baddeleyite (zirconium dioxide), copper substituting for zirconium (Cu_Zr), charge +1, spin 1, about C1 symmetry, nucleus: Zr with 7 O at 2.07 to 2.19 Å, 4.46 Å from the atom with the most spin | HSE06 (remark: hardly checked against measurements for such a metal; a lower, rearranged state exists; the isotropic part is numerically unsure by about 3 MHz; the isotropic part lacks core polarization) | principal ⁹¹Zr hyperfine value (smallest in size) 6.72 MHz | principal ⁹¹Zr hyperfine value (middle in size) 7.29 MHz | principal ⁹¹Zr hyperfine value (largest in size) 7.64 MHz
monoclinic ordered Hf₀.₅Zr₀.₅O₂ (Pc), lanthanum substituting for zirconium (La_Zr), polar orthorhombic phase, Hf and Zr in alternate (001) planes, charge 0, spin 1/2, about C1 symmetry, nucleus: Zr with 7 O at 2.02 to 2.28 Å, 2.12 Å from the atom with the most spin | HSE06 (remark: a lower, rearranged state exists; the isotropic part is numerically unsure by about 3 MHz; the isotropic part lacks core polarization) | principal ⁹¹Zr hyperfine value (smallest in size) 14.1 MHz | principal ⁹¹Zr hyperfine value (middle in size) 16.0 MHz | principal ⁹¹Zr hyperfine value (largest in size) 17.1 MHz